DFT results

PBEsol run on FeB-type TiSi, +3.6% biaxial strain in (001), no Poisson relaxation (remark: doubtful) finished: D(E) averaged from about 0.2 eV below to about 0.2 eV above E_F = 0.324 states/eV per atom
SCAN run on NiMnP (P6̄2m) finished: D(E) averaged from about 0.2 eV below to about 0.2 eV above E_F = 0.598 states/eV per atom, spin polarization around the Fermi energy = -11.35 %, largest local spin magnetic moment μ_spin = 2.967 Bohr magnetons
PBE+SOC run on Ca₂Ge (P6₃/mmc) finished: D(E) averaged from about 0.2 eV below to about 0.2 eV above E_F = 0.086 states/eV per atom
PBEsol run on AgW₃ (Cmmm), under 4.5 GPa finished: D(E) averaged from about 0.2 eV below to about 0.2 eV above E_F = 0.593 states/eV per atom, average electron speed at the Fermi level = 5.559 10⁵ m/s
r2SCAN run on NiFe₃ (Fm3̄m) finished: D(E) averaged from about 0.2 eV below to about 0.2 eV above E_F = 0.687 states/eV per atom, average electron speed at the Fermi level = 3.369 10⁵ m/s, spin polarization around the Fermi energy = -62.37 %, largest local spin magnetic moment μ_spin = 2.940 Bohr magnetons
PBE run on MgNi₂Ge (Fm3̄m) finished: D(E) averaged from about 0.2 eV below to about 0.2 eV above E_F = 0.519 states/eV per atom, average electron speed at the Fermi level = 5.921 10⁵ m/s, G_VRH = 30.43 GPa, VRH-averaged elastic modulus E = 84.15 GPa, stiffness matrix element C11 = 140.2 GPa, stiffness matrix element C12 = 109.2 GPa
PBEsol run on CrTaN₂ (Imm2) finished: D(E) averaged from about 0.2 eV below to about 0.2 eV above E_F = 0.550 states/eV per atom, average electron speed at the Fermi level = 2.752 10⁵ m/s
PBEsol run on TiHfN (Cmmm), -2.4% [010] uniaxial strain finished: D(E) averaged from about 0.2 eV below to about 0.2 eV above E_F = 0.442 states/eV per atom, E_strained − E_unstrained = 10.24 meV/atom, longitudinal stress in uniaxial tension (+) or compression (−) = -10.21 GPa
revPBE run on TiCu₂Ag (F4̄3m) finished: D(E) averaged from about 0.2 eV below to about 0.2 eV above E_F = 0.904 states/eV per atom, average electron speed at the Fermi level = 2.991 10⁵ m/s
PBEsol run on VZrTe₈ (P422), +0.5% [110] uniaxial strain finished: D(E) averaged from about 0.2 eV below to about 0.2 eV above E_F = 0.386 states/eV per atom, spin polarization around the Fermi energy = 17.42 %, largest local spin magnetic moment μ_spin = 0.618 Bohr magnetons, E_strained − E_unstrained = 0.204 meV/atom, longitudinal stress in uniaxial tension (+) or compression (−) = 0.361 GPa
LDA run on Ga4S3Te3 (C2/m) finished: D(E) averaged from about 0.2 eV below to about 0.2 eV above E_F = 0.282 states/eV per atom
r2SCAN+rVV10 run on PbGe3 (P-4m2), on the lattice of SnGe3 (remark: doubtful) finished: D(E) averaged from about 0.2 eV below to about 0.2 eV above E_F = 0.054 states/eV per atom
PBEsol run on B1 NdS finished: D(E) averaged from about 0.2 eV below to about 0.2 eV above E_F = 1.614 states/eV per atom, average electron speed at the Fermi level = 1.631 10⁵ m/s, spin polarization around the Fermi energy = 83.94 %, largest local spin magnetic moment μ_spin = 3.665 Bohr magnetons
rev-vdW-DF2 run on YNbSe2Te2 (P-6m2) finished: D(E) averaged from about 0.2 eV below to about 0.2 eV above E_F = 0.992 states/eV per atom
PBEsol run on TiCo₂RuSi₄ (R3̄m) finished: D(E) averaged from about 0.2 eV below to about 0.2 eV above E_F = 0.470 states/eV per atom
PBE run on RuHfSr₂O₆ (P4/mmm), +3% biaxial strain in (110), no Poisson relaxation finished: D(E) averaged from about 0.2 eV below to about 0.2 eV above E_F = 0.243 states/eV per atom, spin polarization around the Fermi energy = -80.40 %, largest local spin magnetic moment μ_spin = 1.416 Bohr magnetons, ⟨σ_∥⟩ (tension positive) = 10.42 GPa